First-principles data

NbSiC$_{2}$ (R3m), neutral carbon vacancy defect (next to 1 Nb and 3 Si), cell size N$_{atoms}$ = 28 by r2SCAN meta-GGA => mean outward shift of the defect site's first shell of neighbours -0.074 Å, largest shift of a host atom 0.366 Å
NbTiO4 (I-4m2), (100) surface, 5.9 Å film by SevenNet-0 (machine-learned potential) => surface energy 0.6 J/m²
Ag2NiSn (P4/nmm), Cd substituting for Ag (13-fold site), 25% Cd by DFT (PBEsol) => density of states within about 0.4 eV of the Fermi level 0.407 states/eV per atom
Zn$_{3}$CdO$_{4}$ (P$\bar{4}$3m) by r2SCAN meta-GGA => hole mass (harmonic mean over directions) 0.377 m_e